Simulation summary

formula; symmetry; system; theory; result
(021) MnFe2B surface; #62; -; r2SCAN meta-GGA; work function Φ 4.28 eV
Zr8O7NS8; #115; -; r2SCAN meta-GGA; bulk modulus 174 GPa
TiV2C2; #71; -; r2SCAN meta-GGA; computed electronic band gap 0.00 eV
(110) CoNi3Si8 surface; #139; nonmagnetic calculation; r2SCAN meta-GGA; surface energy σ 1.51 J m⁻²
SnTa2O6; #62; -; HSE06 hybrid DFT; "computed minimum direct energy gap 3.14 eV; computed band-gap energy (incl. SOC) 2.90 eV; ρ 7.62 g/cm3; decomposition energy (negative if stable) 39 meV per atom"
(310) Y3Ni13Ru2 surface; #65; -; r2SCAN meta-GGA; surface energy σ 2.04 J m⁻²
MgCd4O5; I4/mmm; -; r2SCAN+rVV10; "ρ 7.47 g/cm3; decomposition energy (negative if stable) 62 meV per atom; E_coh 3.73 eV atom⁻¹"
MgPH; #5; Na at the Mg position (Na_{Mg}); the study of a defect (r2SCAN, against HSE06's band edges, with one trapped carrier's self-interaction removed); ΔEf of the defect at midgap under optimal growth conditions for its formation 0.40 eV
InSe; R-3m; -; the study of doping limits (r2SCAN+rVV10, against HSE06's band edges); "p-type Fermi level limit above Ev -0.33 eV; upper limit of the Fermi level under n-type doping, measured down from the CBM -0.74 eV"
SrRhGe3; #65; -; r2SCAN meta-GGA; ΔEf -0.52 eV atom⁻¹
PaCuSi; P63/mmc; (10-13) surface; r2SCAN meta-GGA; surface energy σ 1.92 J m⁻²
GaAlTe2; Cmc21; -; r2SCAN+rVV10; cell volume per atom 31.1 A^3/atom
KAgV2O6; #15; -; r2SCAN meta-GGA; total magnetic moment per atom 0.00 μB/atom
(133) Zr3AlGe2Si3 surface; #63; -; r2SCAN meta-GGA; work function Φ 4.17 eV
Li2MgC3; #118; -; HSE06 hybrid DFT; computed minimum direct energy gap 2.97 eV
KNbO2; #189; -; HSE06 hybrid DFT; "computed minimum direct energy gap 1.89 eV; computed band-gap energy (incl. SOC) 1.84 eV"